Computed values

Compound; Symmetry; System; Theory; Remark; Electron effective mass [m_e]
Al₃PAs₂; P3m1; +1% biaxial strain in the (10-10) plane; WC; -; 0.32
NaCl-type CaSe; -; +1.5% uniaxial strain along [001]; DFT (PBEsol); doubtful; 0.38